Formula & Symmetry & System & Functional & Result \\
\hline
SrMgO2 & P4/nmm & on the lattice of BaMgO2 & GGA-PBEsol & theoretical bandgap energy 2.57 eV \\
Sc$_{2}$GaAl$_{2}$N$_{5}$ & #119 & - & revTPSS & hole effective mass (harmonic mean over directions) 1.285 m_e \\
LiMgBN$_{2}$ & #119 & - & LDA & theoretical bandgap energy 2.57 eV \\
CaAlF$_{6}$ & #225 & - & SevenNet-l3i5 (machine-learned potential) & formation energy -3.25 eV per atom \\